First-principles data

formula & space group & system & method & remark & result \\
\hline
Ir$_2$Co$_2$PbGeO$_{12}$ & P31m & - & DFT (PBEsol) & doubtful & energy of formation -1.00 eV per atom \\
U2N2Te & I4/mmm & - & hybrid DFT (HSE06) & doubtful: it includes the strain energy of another functional's geometry & energy of formation -1.79 eV per atom \\
Au4Cu3 & I4/mmm & (100) surface, 7.3 Å film & DFT (PBEsol) & - & density of states within about 0.2 eV of the Fermi level 0.318 states/eV per atom \\
Zn$_7$HgSe$_2$Te$_4$S$_2$ & P1 & - & DFT (PBEsol) & - & mean electron mass 0.08 electron masses \\
HfTaGaC & P$\bar{3}$m1 & - & HSE12s & - & density of states within about 0.2 eV of the Fermi level 0.244 states/eV per atom \\
Fe$_4$RhPd$_4$ & I4/mmm & (110) slab, 11.2 Å thin film & DFT (r2SCAN) & - & surface energy 2.08 J/m² \\
Cr & Pm-3n & Ti substituting for Cr (14-fold site), 1 in 32 & rev-vdW-DF2 & doubtful: it includes the strain energy of another functional's geometry & substitution energy 0.19 eV \\
MAX-phase Mo$_2$GaC & - & Hf dopant on a Mo site (Hf$_{Mo}$), site fraction 1/16 & DFT (r2SCAN) & - & lattice constant a 3.072 Å; lattice constant c 13.10 Å; mean distance from the doped site to its 3 nearest neighbours 2.199 Å; change in volume per atom 1.094 % \\